First-principles data

* Br6 Mg1 Sn2 in P$\bar{3}$1m, (10$\bar{1}$0)-oriented surface, d$_{slab}$ = 12.2 Å: DFT (LDA) conduction band minimum below the vacuum level 4.1 eV
* Cu1 In1 Se2 in R3m, (11$\bar{2}$0)-oriented surface, d$_{slab}$ = 4.1 Å: DFT-PBEsol conduction band minimum below the vacuum level 4.0 eV [experiment: Cu1 In1 Se2 (chalcopyrite, I-42d): electron affinity 4.58 eV (300 K)]
* ordered In$_{0.75}$Ga$_{0.25}$S in Cm, free-standing 2D crystal, number of layers: 1: rev-vdW-DF2 (remark: doubtful) conduction band minimum below the vacuum level 4.8 eV
* ordered CdS$_{0.6}$Se$_{0.2}$Te$_{0.2}$ in R3m, (11$\bar{2}$0)-oriented surface, d$_{slab}$ = 6.4 Å: PBE+D3(BJ) conduction band minimum below the vacuum level 4.0 eV